tetragonal Nb5BaO8 [P4/m], +1.5% (001) biaxial strain by r2SCAN => unit-cell edge length a 6.722 Å, c lattice constant 4.102 Å, D_calc 6.539 g/cm^3, average nearest-neighbor distance 2.138 Å, shortest O–X distance (X in the first shell) 2.054 Å, longest O–neighbour distance in the first coordination sphere 2.200 Å
Cu2MnGeS4 [I-42m], +1% biaxial strain in the (001) plane by SevenNet-0 (machine-learned potential) => volume 19 Å^3/atom
Cd2Zn2SeTe3 [Fmm2] by r2SCAN => conduction-band effective mass 0.10 m₀
Sn2HfPbO6 [R3] by TM => direction-averaged hole mass mh (harmonic mean) 0.505 m₀
monoclinic Co2Au2TeO6 [C2/m], +4.5% (010) biaxial strain by OFR2 => net spin moment 0.5 μB per atom
trigonal LuYN2 [P-3m1] by r2SCAN => volume 14 Å^3/atom
tetragonal La4O3 [I4/mmm], +1% (001) biaxial strain by PBEsol => volume 19 Å^3/atom
rhombohedral NiNb7 [R-3m], uniaxially strained by +1% along [11-20] by r2SCAN => mean ε_trans -0.354 %
Mg3Y3PtCu2 [P-62m], at 2 GPa by MS2 => density of states N(E) averaged over approximately EF ± 0.2 eV 0.988 states/eV per atom
LaSF [P4/nmm], +0.5% biaxial strain in the (001) plane by mBJ => direction-averaged hole mass mh (harmonic mean) 1.283 m₀
orthorhombic Ni2CoMoSi5 [Imm2], +2% biaxial strain in (100), no Poisson relaxation by PET-OMat-S (machine-learned potential) => elastic strain energy 11.37 meV atom⁻¹, average of the two in-plane principal stresses (tension taken as positive) 6.431 GPa
tetragonal InCu2Gd2 [P4/mbm] by PBEsol => K0 76 GPa
monoclinic Ga2InNSb2 [Cm] by r2SCAN => density of states N(E) averaged over approximately EF ± 0.2 eV 0.140 states/eV per atom
triclinic Ga3AlNa4O8 [P1] by HSE12 => theoretical minimum vertical band gap 5.500 eV
tetragonal Mo3Nb5 [P4/mmm], ε = -2.4% along [001], all other strain components zero by PBEsol => density of states N(E) averaged over approximately EF ± 0.2 eV 0.752 states/eV per atom, elastic strain energy 12.05 meV atom⁻¹, tension-positive uniaxial stress -9.421 GPa
Zr2Fe3Co [P63/mmc] by N12 => density of states N(E) averaged over approximately EF ± 0.4 eV 1.202 states/eV per atom, DOS spin polarization near EF -18.11 %, largest on-site spin moment 1.519 Bohr magnetons